DFT results

We ran DFT (r2SCAN) on hexagonal ScBi (space group P63/mmc) and found that its ρ is 7.62 g/cc, its energy relative to competing phases is -194 meV/atom, its crystal binding energy relative to isolated atoms is 4.01 eV atom⁻¹ and its D(EF) is 0.20 per eV per atom.
When SnGeO2 (space group P4mm) is calculated with DFT (r2SCAN), the ρ is 5.82 g/cc, the energy relative to competing phases is 202 meV/atom and the crystal binding energy relative to isolated atoms is 4.41 eV atom⁻¹.
When trigonal Sb4Te3 (space group P-3m1) is calculated with r²SCAN+rVV10, the ρ is 6.08 g/cc, the energy relative to competing phases is 23 meV/atom, the crystal binding energy relative to isolated atoms is 2.72 eV atom⁻¹ and the D(EF) is 0.01 per eV per atom.
When ZnGeAs2 (chalcopyrite, I-42d) is measured, the density is 5.32 g/cm³. When ZnGeAs2 (space group Pbam) is calculated with r²SCAN+rVV10, the ρ is 5.23 g/cc, the energy relative to competing phases is 72 meV/atom, the crystal binding energy relative to isolated atoms is 3.11 eV atom⁻¹ and the D(EF) is 0.00 per eV per atom.